TaNbN2 in Pmm2 (2 + 2 superlattice) was studied in r2SCAN, where its V/N equals 11 A^3/atom. Ga2BiSb in P-4m2 (2 + 2 superlattice) was studied in PBEsol, where its V/N equals 30 A^3/atom. Pt2Ir2W in P4/m (1 + 1 superlattice) was studied in vdW-DF-C09, where its density of states within about 0.4 eV of the Fermi energy equals 0.991 states/eV per atom. Within SevenNet-0 (machine-learned potential), SnInCu6 in P-6m2 (1 + 1 superlattice) is found to have a G_Hill of 17.10 GPa, a Hill Young's modulus EH of 48.71 GPa, a highest Γ-point phonon frequency of the simulation cell of 216.9 cm^-1, a νH of 0.425, a longitudinal sound speed in the polycrystalline material of 3.834 km s⁻¹ and a vt (polycrystal) of 1.388 km s⁻¹. Within RPA@PBEsol, NiPtFe in P-6m2 (remark: doubtful: it includes the strain energy of another functional's geometry) is found to have a formation energy per atom of -0.2 eV atom⁻¹. Within PBEsol, InCu5 in P-62m is found to have a calculated Eg of 0.0 eV. Within LAK, Cs2Cd2SbBi in P4mm (remark: doubtful: the k-mesh, or the interpolation on it, may be too coarse) is found to have a density of states within about 0.4 eV of the Fermi energy of 0.109 states/eV per atom. IrRuLaAsSi in P4mm (2 + 2 superlattice) was studied in r2SCAN, where its V/N equals 18 A^3/atom.